We ran hybrid DFT (HSE06) on an N vacancy with added F near the interface of Si3N4 on the polar faces of GaN (3.4 Å into the amorphous Si3N4 from interface 1, the Ga face, (0001), of GaN against Si3N4) (remark: one site in one model; not checked against measurements) and found that its fluorine binding energy (positive when bound, relative to the free atom) for a charge-conserving reaction at q = 0 is 5.45 eV, its E_b vs. free F atom (E_F = E_V of GaN, positive when bound) is 6.83 eV, its energy cost of removing the bound F as a free atom with E_F at mid-gap of GaN is 5.22 eV and its F removal energy referenced to the free atom at E_F = E_v + E_g of GaN (positive if bound) is 5.37 eV.